According to DFT (PBEsol), a Bi_Ge-S_Ge pair in diamond-cubic germanium (experimental lattice parameters, charge state -1, Cs symmetry) has an average distance between the defect S and its 2 neighbouring Ge atoms in a supercell of 64 lattice sites sampled at a single k-point of 2.308 Å.